Computed values

We ran HSE06 on r²SCAN geometries on an O atom (neighbours Ga at 1.81 Å (which has 4 O), In at 2.06 Å (5 O), In at 2.14 Å (5 O); 2.72 Å from the defect) at interstitial H (charge -1; as H on metal; nearest metals In at 1.8 Å, In at 2.0 Å, Ga at 3.0 Å, Ga at 3.0 Å and In at 3.1 Å) in amorphous InGaZnO4 (remark: such values missed their lab check; a learned potential made the glass; usually not the lowest form at this charge; includes a lasting rearrangement of the glass) and found that its C_Q (e²qQ/h) of ¹⁷O is 6.31 MHz and its asymmetry parameter η of the electric field gradient tensor is 0.49.